When LuCuO2 in R-3m is calculated with r²SCAN, the volume is 14.5 Å³/atom.
When MgHf4O9 in C2/m is calculated with r²SCAN, the volume is 11.6 Å³/atom.
When C15 KBi2 is calculated with r²SCAN+rVV10, the volume is 35.3 Å³/atom.
We ran r²SCAN+rVV10 on In3AlP4 in I-42m, #121 and found that its volume is 24.1 Å³/atom.
When Sc6Ir2O in P2_1/c, #14 is calculated with r²SCAN, the volume is 18.6 Å³/atom.
We ran r²SCAN on Ag6BiF12 in R-3 and found that its volume is 15.5 Å³/atom.
We ran r²SCAN+rVV10 on Li4In4Sn in I4/mmm, #139 and found that its volume is 20.9 Å³/atom.
We ran r²SCAN+U on GaCrO3 in R-3, #148 and found that its volume is 9.7 Å³/atom.